DFT results

AgBiF2S in Cmcm, No. 63
functional: GGA-PBEsol
electron effective mass m*: 0.48 m_0

BeHg3S4 in P-43m
functional: r2SCAN meta-GGA
electron effective mass m*: 0.11 m_0

Ba2In2P4Sr in C2/m, No. 12
functional: r2SCAN meta-GGA
electron effective mass m*: 0.32 m_0

CaI3Tl in P21/m, No. 11
functional: rVV10
electron effective mass m*: 0.57 m_0

InSbSe in Pm, No. 6, sheet, 1 layer
functional: r2SCAN+rVV10
electron effective mass m*: 0.23 m_0

BrCsO4 in I41/amd, No. 141
functional: HSE06 hybrid DFT
electron effective mass m*: 0.62 m_0

GaS2Se4Y3 in P1, No. 1
functional: GGA-PBEsol
remark: doubtful
electron effective mass m*: 0.75 m_0

Na2S4SnZn in I-42m, No. 121
functional: GGA-PBEsol
electron effective mass m*: 0.25 m_0

MgZnC2N4 in P2/m
functional: HSE06 hybrid DFT
electron effective mass m*: 0.56 m_0

AsB4Ge4P3Si4 in P-4, No. 81
functional: r2SCAN meta-GGA
electron effective mass m*: 0.30 m_0

CdMg2Te5Zn2 in I-4m2, No. 119
functional: r2SCAN+D3(BJ)-ATM+SOC
electron effective mass m*: 0.15 m_0

AlInPt4Sb2Ti4 in I-4, No. 82
functional: GGA-PBEsol
remark: doubtful
electron effective mass m*: 0.65 m_0